Formula  Case  Functional  Remark  Result
missing O atom with 2 H atoms added, near the boundary of amorphous Al2O3 on amorphous InGa3Zn2O8  0.4 Å from interface 2 on the amorphous Al2O3 side  r²SCAN  one site in one model; a metastable level in HSE06; includes a wider rearrangement of the stack; the same calculation in HSE06 missed its lab check  transition level above valence band of amorphous InGa3Zn2O8 (+1/0) 0.38 eV
Ga vacancy containing 2 extra H near the interface of an amorphous HfO2 film on amorphous InGa3Zn2O8  3.0 Å from interface 1 on the amorphous InGa3Zn2O8 side  TASK  one site in one model; a metastable level in HSE06; the passivant doesn't stay bonded at the defect; includes a wider rearrangement of the stack; an unsure charge correction; the same calculation in HSE06 missed its lab check  transition level above valence band of amorphous InGa3Zn2O8 (+2/+1) 1.42 eV; transition level above valence band of amorphous InGa3Zn2O8 (+1/0) 1.07 eV